With r2SCAN, we obtain for the asymmetric 48.6° grain boundary (2 -5 0)/(-14 -1 8) (Σ87) in fcc Cu a site-to-nucleus distance of the largest interstitial site of 2.01 Å. Calculations on the Σ3 (111)[1-10] symmetric tilt grain boundary in bcc Fe with r2SCAN (remark: r2SCAN probably overstates its magnetism; a lower structure may exist) yield a site-to-nucleus distance of the largest interstitial site of 1.91 Å. With r2SCAN, we obtain for the symmetric Σ25 (430) [001] tilt grain boundary of FCC Ir a site-to-nucleus distance of the largest interstitial site of 2.17 Å. Calculations on the Σ13 [001] STGB with a (320) boundary plane in FCC Rh with r2SCAN yield a site-to-nucleus distance of the largest interstitial site of 2.16 Å.